Calculated properties

| compound | case | theory | remark | activation energy of diffusion, formation plus migration (across [010], stoichiometric crystal at 300 °C) [eV] |
|---|---|---|---|---|
| single molybdenum atom adsorbed on the Mo/Si-terminated (103) facet of C11b-structured MoSi2 | bulk-terminated surface | RPBE | the same calculation in r2SCAN missed its lab check on pure metals' adatoms; its lowest form is Mo on Si's site plus Si adatom; a lower path may exist; this ideal face wouldn't be stable in equilibrium; may not be converged with the cell's size | 3.43 |